Simulation summary

## Sn8RhLa2 in P4/mmm
r2SCAN results
states at Fermi level with spin-orbit coupling: 0.34 per eV per atom

## MgNiPdSn in F-43m
r2SCAN results
mean Bader basin volume (Mg): 5.4 Å³
mean Bader basin volume (Ni): 16.4 Å³
mean Bader basin volume (Pd): 21.0 Å³
mean Bader basin volume (Sn): 19.5 Å³

## TiICl2 in Amm2
HSE06 results
computed band gap: 2.37 eV

## Zr2Ir2Ga in C2/c, 193Ir Mössbauer spectrum
r2SCAN results
isomer shift against Ir metal (Ir): 1.29 mm/s

## Na2SnGeBr6 in R3
r2SCAN+rVV10 results
hole mass (in the ab plane): 0.63 m_e
hole mass (along c): 0.69 m_e

## Y3SbO7 in Cmcm
r2SCAN results
electrons per atom (filled shells, O 2p): 5.0
band centre from the valence band top (filled shells, O 2p): -2.14 eV

## HfSrTe3 in C2
r2SCAN+rVV10 results
nearest neighbours (Hf–Te): 2.89 Å
nearest neighbours (Sr–Te): 3.21 Å

## Sn5Nb6La in R-3m
r2SCAN results
interband ε2 (0.5 eV): 65
interband ε2 (0.75 eV): 47
interband ε2 (1 eV): 37
interband ε2 (1.25 eV): 28
interband ε2 (1.5 eV): 25
interband ε2 (2 eV): 19

## BiBO3 in P21/c
HSE06 results
computed least direct gap: 4.43 eV
computed band gap with spin-orbit coupling: 3.95 eV
computed least direct gap with spin-orbit coupling: 4.04 eV

## barentsite (Na7Al(CO3)2(HCO3)2F4)
r2SCAN results
energy above hull: 0.0 meV/atom
cohesive energy: 4.94 eV/atom
density: 2.60 g/cm³
experiment: density 2.56 g/cm³ (barentsite)

## ScTi in Pbcm
r2SCAN results
net magnetic moment: 0.00 μB/atom

## ZnFe2(AsO4)2(OH)2 in P21/c
r2SCAN+U results
mean Bader charge (Zn): 1.42 e
mean Bader charge (Fe): 2.01 e
mean Bader charge (H): 0.62 e
mean Bader charge (As): 2.88 e
mean Bader charge (O): -1.24 e